* ordered Ga0.4Al0.6P0.2Sb0.6As0.2 (space group #5): HSE06 enthalpy of mixing ΔH_mix from the Imm2 end members Ga2Al3PAs4 and Ga2Al3PSb4 11.26 meV/atom